First-principles data

According to vdW-DF2, C₆H₁₁NO₂ in No. 2 ([010] axis strained uniaxially by +1.5%) (remark: doubtful: a label or description may not fit the structure that was computed) has a calculated band gap of 4.9 eV.
According to TPSSh, LiAgB₂S₄ in No. 82 (shear strain of +1.12% between the [110] and [001] directions) has a calculated band gap of 2.8 eV.
According to DFT-r2SCAN, Sc₂TiInO₆ in No. 146 (at 2 gigapascals) has a calculated band gap of 0.0 eV.
At the DFT-PBEsol level, Ti₂Fe₂Ir₂SnAl in No. 115 (uniaxial [110] strain of -3%, laterally clamped) shows a calculated band gap of 0.0 eV.